Crystal, Space group, Case, Functional, Remark, Net moment [μB per atom], experimental value
B2 FeRh, "Pm-3m, no. 221", "(110) slab, 12.6 Å film", WC, -, 2.10, -
tetragonal Fe2NiRu, "P4/mmm, no. 123", "(110) slab, 4.2 Å film", PBE, -, 1.88, -
L12 MnPt3, "Pm-3m, no. 221", "(111) slab, 9.1 Å film", PBE, doubtful, 1.08, -
MnP, Pnma, "(100) surface, 7.7 Å film", LDA, -, 0.96, -
orthorhombic Co4Rh, "Immm, no. 71", -, PBE, -, 1.46, -
fcc Ni, -, "(001) slab, 3.5 Å film", vdW-DF-cx, -, 0.70, -
L10 FeNi, -, "(110) slab, 7.0 Å film", RPBE, -, 1.67, -
CuAl2-type FeGe2, -, "(101) slab, 7.5 Å film", PBE, not the ground state, 0.47, -
trigonal O9RuSr3Zr2, "P-3m1, no. 164", -, PBEsol, -, 0.13, -
trigonal Fe2Ni, "P-3m1, no. 164", -, PBE, -, 1.87, -
B2 MnRh, -, -, PW91, -, 2.04, -
CrGeTe2, -, "(10-10) film, about 11 Å thick (on the ordered crystal's own axes), with S for the outermost Te", PBEsol, -, 1.00, -
tetragonal Fe2Mn2Ni3Pt9, "I4/mmm, no. 139", -, PBE, -, 1.21, -
hexagonal FeSi, "P63/mmc, no. 194", "(10-10) slab, 7.2 Å film", PBE, doubtful, 0.49, -
orthorhombic CoMnNi2, "Pmmm, no. 47", -, LDA, not the ground state; doubtful, 1.01, -
hcp Co, P63/mmc, "(10-10) surface, 8.5 Å film", RPBE, -, 1.67, -
orthorhombic CrO4Ti, "Cmmm, no. 65", "(010) slab, 13.0 Å film", WC, -, 0.33, -
NiAs-type CrTe, P63/mmc, -, PBE, -, 1.94, saturation moment per atom = 1.2 μB
B20 MnSi, "P213, no. 198", "(001) slab, 4.5 Å film", PBEsol, -, 1.08, -
C40 VSi2, P6422, "(0001) surface, 8.5 Å film", LDA, -, 0.14, -
rhombohedral Al4Co, "R-3m, no. 166", "(10-11) slab, 9.8 Å film", PBE, -, 0.09, -
GaMnNi2, -, "(100) film, about 8 Å thick ({110} on the underlying tetragonal axes)", PBE, -, 1.05, -
Fe2LaP2, -, "(101) film, about 7 Å thick (on the ordered crystal's own axes), with N for the outermost P", PBEsol, -, 0.12, -
MnZnPd2, Pmmm, "(110) surface, 4.5 Å film", PBE, -, 1.13, -